First-principles data

hydroxylated α-cristobalite SiO2(101) (single silanols, 4.9 OH/nm²), N atom (in NH; bonded to H, and to O of the surface; accepting an H bond from O) of reacted atomic N (turned into NH (with H from the slab, on O)), coverage 0.61 per nm²
functional: r²SCAN+rVV10
remark: other products may be lower
d_N-H: 1.02 Å
distance from adsorbate N to the bonded surface O atom: 1.36 Å
H···acceptor distance of the hydrogen bond accepted from O: 1.77 Å
vertical position with respect to the top non-H surface atom prior to adsorption: 0.5 Å

pristine Rh(111), N atom (bonded to H and 2 C, and to Rh of the surface) of intact adsorbed HNEtMe, coverage 1.01 per nm²
functional: r²SCAN+rVV10
d_N-H: 1.02 Å
shortest N–C bond: 1.47 Å
largest bond length d(N–C): 1.49 Å
distance from adsorbate N to the bonded surface Rh atom: 2.16 Å
vertical position with respect to the top non-H surface atom prior to adsorption: 2.3 Å

pristine Al(111), N atom (in H3N2; bonded to H and N, and to 2 Al of the surface) of the adsorbed product of the step N2H4 → NHNH2* + H* (N2H4 dissociates at a bond to H), coverage 0.91 per nm²
functional: r²SCAN+rVV10
remark: the product may have lower forms
d_N-H: 1.02 Å
r(N-N): 1.46 Å
shortest N–Al_surf bond distance: 2.03 Å
longest N–Al bond length to the surface: 2.04 Å
vertical position with respect to the top non-H surface atom prior to adsorption: 1.4 Å